DFT results

Calculations on N substituting for Cl in an isolated β-ZrNCl monolayer with r2SCAN+rVV10 yield a favoured charge state q for EF in the middle of the gap of 0.00 e.
Calculations on HI adsorbed on I-precovered Ru(0001) with 5.9 I atoms per nm² (supercell area of 1.02 nm²) with rev-vdW-DF2 (remark: this method missed its lab check on clean surfaces) yield an adsorption energy E_ads (negative = bound) of -0.74 eV.
With RPBE + dilute-defect thermodynamics, we obtain for Mo on the Al site (Mo_Al) in Al8Mo3 in C2/m (site symmetry m, multiplicity 4, lowest of such forms found, monoclinic angle β = 101°) (remark: not checked against measurements) an effective defect formation energy E_f,eff from the local Arrhenius slope of concentration at 300 °C, stoichiometric compound of 1.58 eV, an effective formation energy at 300 °C with 0.2 at.% excess Al of 3.46 eV and an effective formation energy at 300 °C with 0.2 at.% excess Mo of -0.01 eV.
With RPBE//rev-vdW-DF2, we obtain for the reaction NbH2Cp2* → NbH2(Cp)* + (Cp)* on Si-terminated NbSi2(10-12) (remark: a much lower path may exist; the saddle is mainly another motion than the bond's breaking) an activation energy from the adsorbed reactant of 2.18 eV.
Calculations on polar orthorhombic ZrO2 (space group 29) with cation-site Sr at 3.12% and compensating O vacancies on 1.56% of the O sublattice ((111)-oriented film, ε = +3% (biaxial), one Zr31SrO63 special quasirandom structure, monodomain, x1 along the long cell axis, x3 along P referenced to fluorite) with r2SCAN+rVV10 (remark: not checked against measurements) yield a piezoelectric coefficient e33 of -1.53 C/m², a piezoelectric coefficient e31 of -2.24 C/m², a piezoelectric coefficient e32 of -2.85 C/m², a piezoelectric coefficient e15 of -0.22 C/m² and a piezoelectric coefficient e24 of 1.01 C/m².
Calculations on N on O's site in β-Ga2O3 in C2/m (on the 4i site with 3 Ga neighbours at a mean 1.87 Å) with HSE06 (remark: not checked against measurements) yield a free-to-bound emission linewidth at 300 K (hole capture in charge state -1) of 0.66 eV.
Calculations on a Zn atom (bonded to 5 O at 1.97 to 2.47 Å) in amorphous In-Ga-Zn-O (In:Ga:Zn = 1:3:6) (defect-free, melt-quenched sample 1) with LAK on r2SCAN geometries (remark: such values missed their lab check; a learned potential made the glass) yield a ⁶⁷Zn NQCC (C_Q) of -21.5 MHz.
Calculations on the reaction Mo(NMe2)4 → C8H23MoN4* + H* (by C-H scission; Mo(NMe2)4 = tetrakis(dimethylamido)molybdenum) at a full inhibitor layer of butanethiol (bound by BuSH → C4H9S* + ½ H2; 5.9 per nm²), less one molecule per cell, on bare Mo(110) (1.54 nm² cell) with rev-vdW-DF2//r2SCAN+rVV10 (remark: not checked against measurements; a higher saddle may lie on the way; an unconfirmed saddle) yield an energy of the transition state with respect to the separated reactants of 3.11 eV and a change in transition-state energy due to the inhibitor (inhibited − uninhibited, most favorable site on each) of 6.65 eV.
Calculations on an F atom (bonded to I, and to Cu of the surface; F-I 2.01 Å, F-surface Cu 2.27 Å; one of 2 alike) of intact adsorbed IF5 on pristine Cu(111) (surface coverage 1.14 nm⁻²) with PBEsol ΔSCF on r2SCAN+rVV10 geometries (remark: not checked against measurements; partly dissociated, with a bond stretched by over 18%) yield a ΔEB(F 1s) vs. IF5(g) (F bound to I, 1.83 Å from its heavy neighbor) after adding the work function Φ of the adsorbate-free surface of -5.18 eV.
With r²SCAN, we obtain for the Frank partial of vacancy type in InAs in F-43m (Burgers vector 1/3⟨111⟩, line along ⟨110⟩, fault plane (111), lowest core structure found, dipole array with cores 16 Å apart) (remark: not checked against measurements) a min. ΔV_Voronoi/V_bulk, In core of -6.0 % and a max. ΔV/V_bulk of the atomic Voronoi cells at the In core of 19.1 %.
With HSE06-D3(BJ)//r2SCAN+rVV10, we obtain for the reaction PH3 → PH2* + H* (opening one of the surface's Si-Si bonds) on Si(110):H with one Si–H bond per top-layer atom (surface cell area 1.25 nm²) (remark: r2SCAN+rVV10 missed its lab check on barriers) a barrier height measured from the adsorbed state of 1.80 eV and an energy of the transition state with respect to the separated reactants of 1.59 eV.
Calculations on AlCl/hydroxylated α-Al2O3(0001), bridging OH density 15.3 nm⁻² (adsorbed as the whole molecule, 0.73 per square nanometre) with r2SCAN+rVV10 (remark: not checked against measurements; partly dissociated, with a bond stretched by over 18%) yield an adsorption energy (negative if bound) of -1.23 eV.
Calculations on holes self-trapped as a peroxide in the +2 charge state in amorphous indium gallium oxide (In:Ga atomic ratio 3:1) (on atoms at most a few Å from an O site at the VB maximum, starting In–O bond distances 2.02/2.05/2.10 Å) with HSE06 (relaxed in HSE06) (remark: a learned potential made the glass; not checked against measurements, and a related check on crystals missed; one site in one model) yield an effective correlation energy U of -0.79 eV.
With HSE06 + transition-state theory with r2SCAN prefactors, we obtain for interstitial hydrogen in amorphous indium zinc oxide (In:Zn = 1:3) (N = 153 atoms, sample 4) (remark: a learned potential made the glass; the activation energy is too high, to judge by measurements; the highest saddle's energy is only estimated) a lg(D / cm² s⁻¹) at 100 °C for q = +1 of -14.8, a lg(D / cm² s⁻¹) at 200 °C for q = +1 of -11.9, a lg(D / cm² s⁻¹) at 300 °C for q = +1 of -10.0 and a lg(D / cm² s⁻¹) at 400 °C for q = +1 of -8.7.
Calculations on the N interstitial (N_i) in ordered Hf0.5Zr0.5O2 in Pc (polar orthorhombic phase, Hf and Zr in alternate (001) planes, charge +3, atom: Hf with 7 O at 1.98 to 2.29 Å and 1 N at 2.38 Å, 2.4 Å from the defect) with PBEsol ΔSCF on r2SCAN geometries (remark: such values missed their lab check, which had only other elements; the frozen core may make Hf's shifts 10 to 20% too large) yield a Hf 4f core-level binding energy shift from the defect-free crystal of 0.64 eV.
With r²SCAN, we obtain for Sn at the Cu(111)/TiN(111) coincidence interface with N-terminated TiN (one impurity atom per 0.66 nm², near-coincidence match of 4:3 surface cells, in-plane rotation 30°, misfit accommodated by straining TiN -2.4% and -2.4%) (remark: not checked against measurements; an idealized interface, with no sites tried inside the TiN) an E_seg^FS, solute from a bulk substitutional site in Cu to the Cu fracture surface (negative = binding) of -1.51 eV.
With r2SCAN+rVV10//rev-vdW-DF2, we obtain for scission of CHCHCHC* into CCHCHC* and H* on γ-TiAl(110) terminated by Al (remark: not checked against measurements; the slab's lower magnetic state isn't used) a ΔE_rxn (species adsorbed separately) of -0.37 eV.
With r2SCAN-D4//ωB97X-D3(BJ), we obtain for the gas-phase dissociative ionization e⁻ + MgMe(OH) → Mg(OH) + CH3⁺ + 2 e⁻ (remark: not checked against measurements) a thermodynamic threshold (T = 0 K) of 12.60 eV.
Calculations on Co diffusing interstitially in W2C (tungsten semicarbide) in P-31m with r²SCAN (remark: not checked against measurements) yield an Em (3D) of 2.04 eV and a solution energy at the highest saddle point, relative to bulk Co of 4.75 eV.
Calculations on the aqueous-phase Si-H cleavage reaction between HF and the Si(GeH3)2(OH)-H cluster representing SiGe (extra explicit waters: 3, etchant: 1 M, mechanism: associative) with LC-ωPBE-D3(BJ)/SMD//B3LYP-D4 (remark: this method missed its lab check) yield a complexation free energy at 25 °C (reactant complex minus separated reactants) of 14.0 kJ/mol, a free energy of TS1 with respect to the isolated reactants at 25 °C (Si–F formation with 2 H transfers) of 55.9 kJ/mol, a free energy of the adduct intermediate relative to the isolated reactants at 25 °C of 60.2 kJ/mol, a ΔG‡ of TS2 (Si–H scission with H transfer, 25 °C) measured from the separated reactants of 72.2 kJ/mol and a Gibbs free energy of the product complex relative to the separated reactants at 25 °C of -65.6 kJ/mol.
Calculations on the Cl–H complex (Cl_S–H_i) in 2H-tungsten disulphide in P63/mmc (2H polytype, at the measured lattice, charge 0, atom: S with 3 W at 2.38 to 2.41 Å, 3.7 Å from the defect) with r²SCAN yield a ground-state partial charge on sulfur from Bader analysis of -0.69 e and a Δq_Bader(S) relative to the pristine bulk of -0.01 e.
Calculations on Ag self-diffusion along the Σ11 (113)[1-10] symmetric tilt grain boundary in fcc Ag with r²SCAN (remark: this method missed its lab check; may depend on the cell's width) yield an activation energy difference relative to bulk diffusion, along the easiest direction of -0.48 eV.
With r2SCAN-D4//ωB97X-D3(BJ), we obtain for gaseous SeHF (name: fluorohydridoselenium) (remark: not checked against measurements) an IE_v of 9.81 eV, an adiabatic ionization energy of 9.74 eV, a vertical first electron affinity of 0.26 eV and an anion vertical electron detachment energy (VEDE) of 2.72 eV.
With r²SCAN, we obtain for monoclinic (P21/c) Hf0.5Zr0.5O2 with Ga on 6.25% of the cation sites and F on 3.12% of the anion sites (stress-free, one quasi-random Hf15Zr15Ga2O62F2 cell) (remark: not checked against measurements) a calculated band gap Eg (counting any defect levels) of 4.30 eV.